a BaNCOI(001) slab (Pnma, orthorhombic) (11.8 Å film) was studied in TM, where its ionization energy equals 5.8 eV.
Within HISS, an InCrO3(001) slab (Pnma, orthorhombic) (5.2 Å film) (remark: not the ground state) is found to have an ionization energy of 7.1 eV.
A freestanding sheet of MnIrCl6 (C2, monoclinic) (2 layers) was studied in rev-vdW-DF2, where its ionization energy equals 6.3 eV.
Within GGA-PBEsol, a CaMnOS(100) slab (Cmc2_1, orthorhombic) (7.5 Å film) (remark: not the ground state; doubtful: the cells may differ in a second way, such as a distortion that only some of them made, so their differences needn't come from the stated change) is found to have an ionization energy of 3.5 eV.